Computed values

crystal; symmetry; case; functional; conduction band minimum below the vacuum level [eV]
Y2VO5; C2/c; (20-1) surface, ending in O over O, from the bulk band edges; r2SCAN+U; 2.77
(010)-oriented MnInF3 surface; P-1; outermost layer F, subsurface In, from the bulk band edges; hybrid DFT (HSE06); 2.62
Sr3ZnO4; Cmmm; (221) surface, ending in O over SrZn, from the bulk band edges; hybrid DFT (HSE06); 1.26
(103)-oriented AgCuCdGeSe4 surface; I-4; outermost layer Se, subsurface Ge, from the bulk band edges; r2SCAN+rVV10; 5.15
(10-1)-oriented monoclinic SrNb2O6 surface; -; outermost layer O (out of Nb2O), subsurface O, O, O, 2 Nb (out of Nb2O) and O, from the bulk band edges; DFT (r2SCAN); 4.48
(001)-oriented Si2BP surface; I-42d; outermost layer a half-occupied layer of BP, subsurface 2 Si, from the bulk band edges; hybrid DFT (HSE06); 4.55
(110)-oriented chalcopyrite AgInS2 surface; -; outermost layer AgInS2, subsurface AgInS2, from the bulk band edges; hybrid DFT (HSE06); 4.90
Cu2BeGeTe4; I-4; (110) surface, ending in CuBeTe2 over CuGeTe2, from the bulk band edges; hybrid DFT (HSE06); 5.03
K3CaHP2O8; C2/m; (001) surface, ending in half a plane of KH over O, from the bulk band edges; hybrid DFT (HSE06); -0.56
(201)-oriented tetragonal Gd2Mo3O12 surface; -; outermost layer O (out of 3 O), subsurface O, O, Gd, 2 O (out of 3 O) and O, from the bulk band edges; DFT (r2SCAN); 4.02
BaGe2O5; Cmce; (001) surface, ending in Ba over 2 O, from the bulk band edges; DFT (r2SCAN); 2.21
(100)-oriented Ba4Hf3TiO12 surface; Amm2; outermost layer BaO, subsurface HfO2, BaO, HfO2, BaO and HfO2, from the bulk band edges; hybrid DFT (HSE06); 0.07
(010)-oriented Au3SnP7 surface; P21/m; outermost layer AuSnP, subsurface Au, from the bulk band edges; DFT (r2SCAN); 4.25
(10-12)-oriented SrRhTeO6 surface; P-31c; outermost layer 4 O, subsurface RhTe, from the bulk band edges; hybrid DFT (HSE06); 4.54
(110)-oriented melilite-type Na2LiBe2F7 surface; -; outermost layer a half-occupied layer of Li, subsurface 2 F, from the bulk band edges; DFT (r2SCAN); 0.77
(001)-oriented Na3LiP2O7 surface; C2221; outermost layer a half-occupied layer of Na, subsurface O, from the bulk band edges; DFT (r2SCAN); 0.50